We ran HSE06 on BaRaSr4S6 [C2/m] and found that its mean distance from Ra to its 6 nearest neighbours is 3.215 Å and its mean distance from Ba to its 6 nearest neighbours is 3.176 Å.
When FPrS [P4/nmm] is calculated with B1WC, the computed band gap is 2.0 eV. In experiments on it, the optical gap is 2.6 eV (tetragonal, PbFCl type, diffuse reflectance).